tetragonal intermetallic CuNiZn2 in P4/mmm, tetragonal was studied in r2SCAN, where its (ρλ)_ab equals 7.144 10⁻¹⁶ Ω m² and its ρλ product along [001] equals 6.989 10⁻¹⁶ Ω m². Within PBEsol, hexagonal MoP (+1.5% biaxial strain in the (0001) plane) is found to have a (ρλ)_ab of 12.49 10⁻¹⁶ Ω m², a ρλ product along [001] of 9.098 10⁻¹⁶ Ω m², a total energy per atom referenced to zero strain of 7.712 meV per atom and an average of the two in-plane principal stresses (tension taken as positive) of 5.643 GPa. Within PBEsol, rhombohedral intermetallic BaSrCuZn in R3m, rhombohedral is found to have a (ρλ)_ab of 15.70 10⁻¹⁶ Ω m², a ρλ product along [001] of 24.39 10⁻¹⁶ Ω m², a ν (Hill average) of 0.313, a vL (polycrystal) of 2.625 km s⁻¹, a transverse acoustic velocity vT in polycrystalline form of 1.371 km s⁻¹ and a θD^el of 141.9 K. Within PBEsol, trigonal intermetallic AgCu3Pt2 in P3m1, trigonal is found to have a (ρλ)_ab of 7.316 10⁻¹⁶ Ω m², a ρλ product along [001] of 13.60 10⁻¹⁶ Ω m², a ν (Hill average) of 0.338, a vL (polycrystal) of 4.562 km s⁻¹, a transverse acoustic velocity vT in polycrystalline form of 2.256 km s⁻¹ and a θD^el of 315.8 K.